Computed values

r²SCAN predicts that Nb$_6$PtAu (Pm$\bar{3}$) has a formation energy per atom of -0.30 eV/atom.
optPBE-vdW gives HgSnSe (P3m1) a formation energy per atom of -0.26 eV/atom.
GGA-PBEsol predicts that Sr$_2$GaNbO$_6$ (I4/m) has a formation energy per atom of -2.80 eV/atom.
SOGGA predicts that CaGeC (P4/nmm) (remark: doubtful: it includes the strain energy of another functional's geometry) has a formation energy per atom of 0.20 eV/atom.
SCAN+rVV10 predicts that LuNbS4 (C2/c, no. 15) (remark: doubtful: it includes the strain energy of another functional's geometry) has a formation energy per atom of -1.52 eV/atom.
HSE predicts that LaZn$_2$P$_2$ (I4/mmm) has a formation energy per atom of -0.75 eV/atom.
HSE gives Ca2AgAu4Sb3 (P-4m2) a formation energy per atom of -0.48 eV/atom.
mBEEF predicts that NbW3 (Fm-3m) has a formation energy per atom of -0.08 eV/atom.
HSE predicts that RuPt$_2$RhAl$_2$ (P$\bar{4}$m2) has a formation energy per atom of -0.19 eV/atom.
GGA-PBEsol predicts that MgAu2O4 (I41/a) has a formation energy per atom of -0.92 eV/atom.
HSE predicts that ScBiS (P4/nmm) has a formation energy per atom of -1.03 eV/atom.
HSE gives InGaAl4N5As (Cm) a formation energy per atom of -0.79 eV/atom.
LDA predicts that LiTaIrIn (F$\bar{4}$3m) has a formation energy per atom of -0.44 eV/atom.
SG4 gives Cd$_7$S$_2$Se$_2$Te$_3$ (R3m) a formation energy per atom of -0.42 eV/atom.
LAK gives Pb4P2IBr (P2/m) a formation energy per atom of -0.51 eV/atom.
RPA@r2SCAN predicts that GeTiO$_4$ (Cmmm) has a formation energy per atom of -2.52 eV/atom.
vdW-DF-C09 gives Hf$_2$S$_3$Te (P3m1) a formation energy per atom of -1.64 eV/atom.
GGA-PBEsol predicts that Sn$_3$Pb$_2$Si$_3$ (P3m1) has a formation energy per atom of 0.29 eV/atom.
PET-OMAD-S (machine-learned potential) gives YCu$_4$In (F$\bar{4}$3m) a formation energy per atom of -0.30 eV/atom.
r²SCAN gives BiAlF$_6$ (R$\bar{3}$) a formation energy per atom of -3.19 eV/atom.
r²SCAN predicts that Ca10CuAg (I4/mmm) has a formation energy per atom of -0.04 eV/atom.
r2SCAN+rVV10 gives ZnBiI (Cmcm) a formation energy per atom of -0.38 eV/atom.
vdW-DF-C09 predicts that NaLi$_2$YAs$_2$ (P$\bar{3}$m1) has a formation energy per atom of -0.98 eV/atom.
mBEEF gives TaV$_4$CN$_4$ (P3m1) (remark: doubtful: it includes the strain energy of another functional's geometry) a formation energy per atom of -0.97 eV/atom.